Calculated properties

At the transition-state theory on ωB97M(2)//ωB97M-V level, the gas-phase reaction MoO2I2 + H2 → MoO2HI + HI (remark: not checked against measurements) shows a log10 k_eff (s⁻¹) per molecule at 100 Pa co-reactant pressure and 200 °C of -12.8, a log10 k_eff (s⁻¹) per molecule at 100 Pa co-reactant pressure and 300 °C of -9.8 and a log10 k_eff (s⁻¹) per molecule at 100 Pa co-reactant pressure and 400 °C of -7.7.
At the transition-state theory on PBE0-D3(BJ) level, the gas-phase reaction SiH3(NSi2H6) + NH3 → SiH3(NH2) + disilazane (NSi2H6: disilylamido) (remark: not checked against measurements; the barrier from the reactants' complex may be much higher) shows a log10 k_eff (s⁻¹) per molecule at 100 Pa co-reactant pressure and 200 °C of -9.6, a log10 k_eff (s⁻¹) per molecule at 100 Pa co-reactant pressure and 300 °C of -7.5 and a log10 k_eff (s⁻¹) per molecule at 100 Pa co-reactant pressure and 400 °C of -6.0.
According to transition-state theory on PBE0-D3(BJ), the gas-phase reaction Si(OiPr)4 + H2S → Si(OiPr)3(SH) + iPrOH (remark: not checked against measurements; the barrier from the reactants' complex may be much higher) has a log10 k_eff (s⁻¹) per molecule at 100 Pa co-reactant pressure and 200 °C of -10.9, a log10 k_eff (s⁻¹) per molecule at 100 Pa co-reactant pressure and 300 °C of -8.7 and a log10 k_eff (s⁻¹) per molecule at 100 Pa co-reactant pressure and 400 °C of -7.1.
At the transition-state theory on ωB97M(2)//PBE0-D3(BJ) level, the gas-phase reaction TiCp(OMe)3 + H2 → TiCpH(OMe)2 + MeOH (remark: not checked against measurements) shows a log10 k_eff (s⁻¹) per molecule at 100 Pa co-reactant pressure and 200 °C of -12.9, a log10 k_eff (s⁻¹) per molecule at 100 Pa co-reactant pressure and 300 °C of -10.0 and a log10 k_eff (s⁻¹) per molecule at 100 Pa co-reactant pressure and 400 °C of -8.0.
According to transition-state theory on PBE0-D3(BJ), the gas-phase reaction Sn(NMe2)4 + H2S → Sn(NMe2)3(SH) + HNMe2 (remark: not checked against measurements; the reactants first form a complex; the barrier from the reactants' complex may be much higher) has a log10 k_eff (s⁻¹) per molecule at 100 Pa co-reactant pressure and 200 °C of 5.1, a log10 k_eff (s⁻¹) per molecule at 100 Pa co-reactant pressure and 300 °C of 4.8 and a log10 k_eff (s⁻¹) per molecule at 100 Pa co-reactant pressure and 400 °C of 4.6.
At the transition-state theory on PBE0-D3(BJ) level, the gas-phase reaction Hf(OMe)4 + HF → HfF(OMe)3 + MeOH (remark: not checked against measurements; the reactants first form a complex; the barrier from the reactants' complex may be much higher) shows a log10 k_eff (s⁻¹) per molecule at 100 Pa co-reactant pressure and 400 °C of 6.5.
At the transition-state theory on r²SCAN-D4//PBE0-D3(BJ) level, the gas-phase reaction WO2Cl2 + H2O → WO2Cl(OH) + HCl (remark: not checked against measurements; the barrier from the reactants' complex may be much higher) shows a log10 k_eff (s⁻¹) per molecule at 100 Pa co-reactant pressure and 200 °C of -0.9, a log10 k_eff (s⁻¹) per molecule at 100 Pa co-reactant pressure and 300 °C of -0.2 and a log10 k_eff (s⁻¹) per molecule at 100 Pa co-reactant pressure and 400 °C of 0.3.
According to transition-state theory on ωB97M-V//PBE0-D3(BJ), the gas-phase reaction Si(nPr)(OMe)3 + H2O → Si(nPr)(OH)(OMe)2 + MeOH (remark: not checked against measurements; the barrier from the reactants' complex may be much higher) has a log10 k_eff (s⁻¹) per molecule at 100 Pa co-reactant pressure and 200 °C of -9.6, a log10 k_eff (s⁻¹) per molecule at 100 Pa co-reactant pressure and 300 °C of -7.7 and a log10 k_eff (s⁻¹) per molecule at 100 Pa co-reactant pressure and 400 °C of -6.3.
At the transition-state theory on PBE0-D3(BJ) level, the gas-phase reaction Rh(C5Me5)(CO)2 + NH3 → Rh(NH2)(CO)2 + C5Me5H (remark: not checked against measurements; the saddle lies below the separated products; the barrier from the reactants' complex may be much higher) shows a log10 k_eff (s⁻¹) per molecule at 100 Pa co-reactant pressure and 200 °C of -13.3, a log10 k_eff (s⁻¹) per molecule at 100 Pa co-reactant pressure and 300 °C of -10.6 and a log10 k_eff (s⁻¹) per molecule at 100 Pa co-reactant pressure and 400 °C of -8.7.
According to transition-state theory on r²SCAN-D4//PBE0-D3(BJ), the gas-phase reaction Ge(OMe)4 + NH3 → Ge(NH2)(OMe)3 + MeOH (remark: not checked against measurements; the barrier from the reactants' complex may be much higher) has a log10 k_eff (s⁻¹) per molecule at 100 Pa co-reactant pressure and 200 °C of -4.3, a log10 k_eff (s⁻¹) per molecule at 100 Pa co-reactant pressure and 300 °C of -3.1 and a log10 k_eff (s⁻¹) per molecule at 100 Pa co-reactant pressure and 400 °C of -2.3.
At the transition-state theory on PBE0-D3(BJ) level, the gas-phase reaction SiH(NMe2)3 + H2O → SiH(NMe2)2(OH) + HNMe2 (remark: not checked against measurements; the barrier from the reactants' complex may be much higher) shows a log10 k_eff (s⁻¹) per molecule at 100 Pa co-reactant pressure and 200 °C of -5.1, a log10 k_eff (s⁻¹) per molecule at 100 Pa co-reactant pressure and 300 °C of -3.9 and a log10 k_eff (s⁻¹) per molecule at 100 Pa co-reactant pressure and 400 °C of -3.0.
According to transition-state theory on CCSD(T)//PBE0-D3(BJ), the gas-phase reaction InCl3 + H2S → InCl2(SH) + HCl (remark: not checked against measurements; the saddle lies below the separated products; the barrier from the reactants' complex may be much higher) has a log10 k_eff (s⁻¹) per molecule at 100 Pa co-reactant pressure and 200 °C of 2.1, a log10 k_eff (s⁻¹) per molecule at 100 Pa co-reactant pressure and 300 °C of 2.2 and a log10 k_eff (s⁻¹) per molecule at 100 Pa co-reactant pressure and 400 °C of 2.3.